First-principles data

## O3Ra2Rb2 (C2/m, monoclinic)
PBEsol results
volume per atom: 26.3 Å3/atom

## Er2BiTe (R-3m), at 1.5 GPa
PBEsol results
remark: doubtful
near-Fermi-level density of states (DOS, window half-width ≈ 0.2 eV): 3.765 states/eV per atom

## AsIn6N5 (P31m, trigonal)
SevenNet-0+D3(BJ) (machine-learned potential) results
min. optical phonon freq. at Γ (imag. as negative): 53.26 cm⁻¹

## HfN2Ti (Pmma, orthorhombic)
r2SCAN results
resistivity ρ at 300 K: 28.1 uOhm cm